DFT results

[LDA] Mg2Zn5Te7 [Imm2, #44], neutral vacant Mg site, 28 atoms/cell (remark: doubtful): net μ_spin per cell = 0.000 μ_B
[r²SCAN+rVV10] KCrS2O8 [P-3, #147], Cl-for-O substitution (4-fold site), 1 of 24 replaced: net μ_spin per cell = 10 μ_B, max. atomic spin moment m_s = 2.592 μ_B
[r2SCAN] SrCa3Ag4 [Pmm2, #25], Zn-for-Ag substitution (next to 2 Ag, 6 Ca and 1 Sr), 1 of 16 replaced: density of states within about 0.4 eV of the Fermi energy = 0.547 states/eV per atom
[HSE06] aluminum tetraoxycarbide [Cmc21, #36], Ge-for-C substitution, 1 of 6 replaced (remark: doubtful: it includes the strain energy of another functional's geometry): substitutional energy = 2.84 eV